compound  system  theory  remark  result
interstitial oxygen near the interfaces of SiO2 on the polar basal faces of 4H-SiC  4.9 Å from interface 2 into the 4H-SiC, C-face (000-1) 4H-SiC in contact with SiO2, 1×C + 2×Si bonds for Q = +2, 3×Si bonds for Q = -2  DFT-HSE06  one site in one model; one charge is only metastable; this method missed its lab check  (+2/+1) charge transition level above the VBM of 4H-SiC -0.27 eV; ε(+2/+1) relative to the conduction band minimum of 4H-SiC, measured downward 3.40 eV; trap energy E_T − E_V for the +2/+1 transition, with respect to the a-SiO2 valence band 2.16 eV; CTL (+2/+1) depth below the a-SiO2 CBM 5.31 eV; (0/-1) charge transition level above the VBM of 4H-SiC 3.43 eV; ε(0/-1) relative to the conduction band minimum of 4H-SiC, measured downward -0.29 eV
near-interfacial C_i defect in the Al2O3-on-4H-SiC(0001) structure  4.0 Å into a-Al2O3 from interface 2 (C-face 4H-SiC(000-1)/Al2O3), coordinated by 1 Al and 2 O in charge state +2, by 5 Al in charge state -4  DFT-HSE06  one site in one model; the glass itself may hold the carrier; includes a wider rearrangement of the stack; the defect moves or rebonds away from this site; its depth differs with its charge; this method missed its lab check  (-3/-4) charge transition level above the VBM of 4H-SiC 2.78 eV; ε(-3/-4) relative to the conduction band minimum of 4H-SiC, measured downward 0.36 eV; trap energy E_T − E_V for the -3/-4 transition, with respect to the a-Al2O3 valence band 4.86 eV; CTL (-3/-4) depth below the a-Al2O3 CBM 0.58 eV